DFT results

1. monoclinic ordered Ca0.5Ba0.5Hf0.5Zr0.5O3 (Pm, #6): r²SCAN (remark: doubtful: the cell and its end members may not have kept one structure) energy of mixing ΔE_mix (reference states: CaBaHf2O6 and CaBaZr2O6, both in space group Amm2) 0.872 meV atom⁻¹